First-principles data

With PBEsol, we obtain for Nb3CB2 (Amm2) a formation energy of -0.37 eV/atom.
Calculations on ordered Mg0.25Hg0.75S (Pm, #6) with PBE+D3(BJ) (remark: doubtful: it includes the strain energy of another functional's geometry) yield a formation energy of -0.52 eV/atom.
With PBEsol, we obtain for MnCoFe2 (P4/mmm, #123) (remark: doubtful) a formation energy of 0.02 eV/atom.
With PET-OMAD-S (machine-learned potential), we obtain for ZrW3S4Se4 (P3m1, #156) (remark: doubtful: it includes the strain energy of another functional's geometry) a formation energy of -0.83 eV/atom.
Calculations on hafnium germanate (HfGeO4) (Cmmm, #65) with PBE (remark: doubtful) yield a formation energy of -2.52 eV/atom.
With r2SCAN+D3(BJ), we obtain for ordered K1.5Li1.5Bi (P-6m2, #187) a formation energy of -0.40 eV/atom.
With PBEsol, we obtain for NiPtSi (F-43m, #216) a formation energy of -0.21 eV/atom.
With PBE, we obtain for Zr5C2N3 (R-3m) (remark: doubtful: it includes the strain energy of another functional's geometry) a formation energy of -1.43 eV/atom.
With LDA, we obtain for ZnSn2CaO4 (P4mm, #99) (remark: doubtful: it includes the strain energy of another functional's geometry) a formation energy of -1.93 eV/atom.
Calculations on L12 titanium trialuminide with LDA yield a formation energy of -0.40 eV/atom. As measured, TiAl3 (I4/mmm) has a formation enthalpy of -142.26 kJ/mol (298 K).
With PBE, we obtain for Ni3Y2P5 (Ibam, #72) a formation energy of -0.77 eV/atom.
With r2SCAN, we obtain for CePbCuO4 (I4mm) a formation energy of -2.11 eV/atom.
Calculations on Ir3LaSi2 (P6/mmm, #191) with PBEsol yield a formation energy of -0.95 eV/atom.
With SevenNet-0 (machine-learned potential), we obtain for BiKO2 (R-3m, #166) a formation energy of -1.36 eV/atom.
With PBEsol, we obtain for ordered Sn0.375Ge0.375Si0.25 (P3m1, #156) (remark: doubtful: it includes the strain energy of another functional's geometry) a formation energy of 0.10 eV/atom.
Calculations on Sn3S2Se4 (P3m1, #156) with r2SCAN+D3(BJ) yield a formation energy of -0.48 eV/atom.
With PBEsol, we obtain for TiZrSr2O6 (Pmm2, #25) a formation energy of -3.27 eV/atom.
Calculations on HgMnSeTe (P3m1, #156) with LDA (remark: not the ground state; doubtful: it includes the strain energy of another functional's geometry) yield a formation energy of 0.07 eV/atom.
Calculations on IrMo (P-6m2, #187) with PBEsol yield a formation energy of -0.22 eV/atom.
Calculations on Sn2VS3Se3 (P3m1, #156) with LDA (remark: doubtful: it includes the strain energy of another functional's geometry) yield a formation energy of -0.49 eV/atom.
With PBE, we obtain for In3PAsSb (Pm, #6) a formation energy of -0.16 eV/atom.
With revPBE, we obtain for PbHfZn2O6 (R3, #146) (remark: doubtful: it includes the strain energy of another functional's geometry) a formation energy of -1.66 eV/atom.
With PBEsol, we obtain for InTlTe5 (I-4, #82) (I-4 order with 33% unlike pairs) a formation energy of -0.11 eV/atom.
Calculations on MoW2O9 (P-3m1, #164) with PBE (remark: doubtful: it includes the strain energy of another functional's geometry) yield a formation energy of -2.02 eV/atom.
Calculations on CoVTe4 (Cmmm) with LDA yield a formation energy of -0.11 eV/atom.
With r2SCAN, we obtain for CaSrZr2O6 (P4/mmm) a formation energy of -3.53 eV/atom.
With PET-OMat-S (machine-learned potential), we obtain for NbY (Cm, #8) a formation energy of 0.28 eV/atom.
With r2SCAN, we obtain for Ga2ScYN4 (R-3m, #166) a formation energy of -1.06 eV/atom.
Calculations on ordered Ta0.5Nb0.5N (P-6m2, #187) with PBEsol yield a formation energy of -1.37 eV/atom.
Calculations on AgScI4 (P2/m, #10) with PET-OMat-S+D3(BJ) (machine-learned potential) yield a formation energy of -1.17 eV/atom.
With r2SCAN, we obtain for WHf2TiS5Se3 (Pm) (remark: doubtful: it includes the strain energy of another functional's geometry) a formation energy of -1.19 eV/atom.
Calculations on Pt2NI (P-4m2, #115) with revPBE (remark: doubtful: it includes the strain energy of another functional's geometry) yield a formation energy of 0.80 eV/atom.